crystal; case; functional; remark; lower bound on log10 of the ratio of uptake rates, Cu(111) to SiOCH, at 150 °C; lower bound on log10 of the ratio of uptake rates, Cu(111) to SiOCH, at 250 °C; lower bound on log10 of the ratio of uptake rates, Cu(111) to SiOCH, at 350 °C; upper limit of log10(R_Cu(111)/R_SiOCH) for uptake at 150 °C; upper limit of log10(R_Cu(111)/R_SiOCH) for uptake at 250 °C; upper limit of log10(R_Cu(111)/R_SiOCH) for uptake at 350 °C
bare Cu(111) versus methylated amorphous SiO2 (SiOCH model) with 2.8 Si-CH3 per nm² and 1.4 OH per nm²; initial uptake of dichlorobis(cyclopentadienyl)hafnium with no inhibitor, precursor at 10 Pa; transition-state theory on optB88-vdW//r2SCAN+rVV10 (no better than guessing on published processes); "r2SCAN+rVV10 missed its lab check on sticking probabilities; first steps on ideal surfaces, not a film's selectivity; one patch of a glass that a learned potential made; the limits are for a further step that takes 1 s or no time; the slab may have a lower form; this approach missed its lab check on selectivity; uptake on Cu(111) may be too high"; -7.3; -7.8; -6.5; 0.0; 0.3; 0.5